First-principles data

[DFT-HSE06] 4H-carborundum (P63mc), missing Si atom adjacent to F substituting for C, 4H polytype, charge -2, spin 1/2, on the hexagonal site of Si and the quasi-cubic site of C, about C1 symmetry, nucleus: Si with 4 C at 1.83 to 1.91 Å, 1.83 Å from the atom with the most spin (remark: the isotropic part lacks core polarization): A_iso(²⁹Si) = 31.5 MHz, ²⁹Si anisotropic hyperfine parameter b (with A∥ = a + 2b) = 0.77 MHz
[DFT-HSE06] diamond cubic elemental silicon, substitutional Nb, charge -1, spin 1, about Td symmetry, nucleus: Si with 4 Si at 2.34 to 2.36 Å, 3.89 Å from the atom with the most spin, mean of 12 alike (remark: the isotropic part lacks core polarization): A_iso(²⁹Si) = -21.7 MHz, ²⁹Si anisotropic hyperfine parameter b (with A∥ = a + 2b) = -0.71 MHz
[r2SCAN on HSE06 geometries] β-Si3N4 (P63/m), P on Si's site next to a vacancy of N, charge -3, spin 1/2, on the N site with 3 Si at a mean 1.74 Å, about Cs symmetry, nucleus: Si with 4 N at 1.72 to 1.74 Å, 4.52 Å from the atom with the most spin, mean of 2 alike (remark: its atoms moved far from the named sites; the isotropic part lacks core polarization): A_iso(²⁹Si) = -17.4 MHz, ²⁹Si anisotropic hyperfine parameter b (with A∥ = a + 2b) = -1.19 MHz
[DFT-HSE06] quartz (silicon(IV) oxide) (P3221), missing Si atom adjacent to F substituting for O, charge -2, spin 1/2, about C1 symmetry, nucleus: Si with 4 O at 1.58 to 1.66 Å, 3.54 Å from the atom with the most spin (remark: HSE06, which gave the structure, may spread the hole too far; the isotropic part lacks core polarization): A_iso(²⁹Si) = -6.54 MHz, ²⁹Si anisotropic hyperfine parameter b (with A∥ = a + 2b) = -4.18 MHz